Computed values

Formula	System	Method	Remark	Binding energy E_b of the carbon 1s level with respect to the vacuum level of the surface without adsorbates (calibrated to one measured line) [eV]
α-cristobalite SiO2(101) surface with 4.9 single silanol groups per nm²	C atom (in a molecule with no bond to the surface; bonded to 3 H and C) of intact adsorbed (1,3-cyclohexadiene)(methylcyclopentadienyl)iridium, surface concentration Γ = 0.61 nm⁻²	PBEsol ΔSCF on r2SCAN+rVV10 geometries	its lab check passed, but had no case like this	290.28